Compound & Symmetry & System & Theory & Remark & Energy of substitution [eV] \\
\hline
As1 Ga4 In2 P5 & P1 & Hg at the In position (Hg(In)) (next to 1 As and 3 P), site fraction 1/4 & DFT-PBE & doubtful: it includes the strain energy of another functional's geometry & 1.3 \\
Au4 Pt1 & R-3m & Pb at the Pt position (Pb(Pt)), site fraction 1/7 & SevenNet-l3i5 (machine-learned potential) & - & -0.2 \\
C2 Mo1 Ta2 Ti1 & P3m1 & Mn at the Ti position (Mn(Ti)), site fraction 1/4 & DFT-PBEsol & - & 1.3 \\
Mo1 Se4 Ta1 & P-6m2 & Bi at the Se position (Bi(Se)) (next to 3 Mo), site fraction 1/16 & rev-vdW-DF2 & - & 2.0 \\
S2 Se2 Sn1 Ti1 & P3m1 & Sb at the Ti position (Sb(Ti)), site fraction 1/4 & SevenNet-0+D3(BJ) (machine-learned potential) & doubtful: it relaxed to a cell whose proportions differ from the given one's by over 8% & 2.5 \\
Mo1 S4 Sn1 & P-6m2 & Sc at the Sn position (Sc(Sn)), -2% biaxial strain in the (0001) plane, 1/4 doping & vdW-DF-cx & doubtful: it includes the strain energy of another functional's geometry & -4.4 \\
N3 Nb1 Ta1 V1 & P3m1 & Sb at the Ta position (Sb(Ta)), site fraction 1/4 & DFT-PBEsol & doubtful: it includes the strain energy of another functional's geometry & 6.2 \\
As1 Cu6 Pt1 & Fm-3m & Hg at the Pt position (Hg(Pt)), site fraction 1/4 & DFT-PBEsol & doubtful: it includes the strain energy of another functional's geometry & 1.3 \\